Compound & Symmetry & System & Functional & Remark & Result \\
\hline
ordered Y3ZnAl1.5In0.5 & I4mm, tetragonal & - & SG4 & - & electronic DOS in a window of about ±0.4 eV centered on the Fermi energy 0.567 states/eV per atom; excess enthalpy over a mechanical mixture of P4/mmm Y3ZnAl2 and P4/mmm Y3ZnIn2 5.362 meV per atom \\
Mo6BGe2 & P-31m, trigonal & - & HSE06 & - & electronic DOS in a window of about ±0.4 eV centered on the Fermi energy 0.469 states/eV per atom; largest normal-mode wavenumber at the simulation cell's Brillouin-zone center 653.1 cm-1 \\
V3C2N & C2/m, monoclinic & - & HSE06 & - & electronic DOS in a window of about ±0.4 eV centered on the Fermi energy 0.435 states/eV per atom \\
LaPt2ZnAg & F222, orthorhombic & - & PBEsol & - & electronic DOS in a window of about ±0.4 eV centered on the Fermi energy 0.424 states/eV per atom; largest normal-mode wavenumber at the simulation cell's Brillouin-zone center 188.5 cm-1; excess enthalpy over a mechanical mixture of I4/mmm LaPt2Zn2 and I4/mmm LaPt2Ag2 22.5 meV per atom \\
Rh2NiAl3 & P4/mmm, tetragonal & - & OFR2 & - & electronic DOS in a window of about ±0.4 eV centered on the Fermi energy 0.392 states/eV per atom \\
ordered Cd0.25Hg0.75Se & Pm-3m, cubic & - & PBEsol & - & electronic DOS in a window of about ±0.4 eV centered on the Fermi energy 0.381 states/eV per atom; largest normal-mode wavenumber at the simulation cell's Brillouin-zone center 161.6 cm-1 \\
HfScAu8Zn2 & P-1, triclinic & - & PBEsol & - & electronic DOS in a window of about ±0.4 eV centered on the Fermi energy 0.337 states/eV per atom \\
Ti2CB & P-3m1, trigonal & - & SCAN+rVV10 & - & electronic DOS in a window of about ±0.4 eV centered on the Fermi energy 0.349 states/eV per atom \\
BaPd4O8 & R-3m, rhombohedral & on the lattice of BaNi4O8 & r2SCAN & doubtful: a missing or small moment may come from starting with too little spin, or none & electronic DOS in a window of about ±0.4 eV centered on the Fermi energy 0.604 states/eV per atom \\
Sn2PbSi & C2/m, monoclinic & - & r2SCAN & - & electronic DOS in a window of about ±0.4 eV centered on the Fermi energy 0.180 states/eV per atom; largest normal-mode wavenumber at the simulation cell's Brillouin-zone center 316.3 cm-1 \\
Y4Ir2AgAuC2 & I4/mmm, tetragonal & - & PBEsol & - & electronic DOS in a window of about ±0.4 eV centered on the Fermi energy 0.363 states/eV per atom; G_VRH 62.83 GPa; isotropic Young's modulus in the Voigt–Reuss–Hill (VRH) scheme 162.2 GPa; largest normal-mode wavenumber at the simulation cell's Brillouin-zone center 993.0 cm-1; polycrystalline Poisson's ratio ν (Hill average) 0.290; isotropic aggregate VP 4.745 km/s \\
CaCu2Si2N & Fmmm, orthorhombic & - & OFR2 & - & electronic DOS in a window of about ±0.4 eV centered on the Fermi energy 0.273 states/eV per atom \\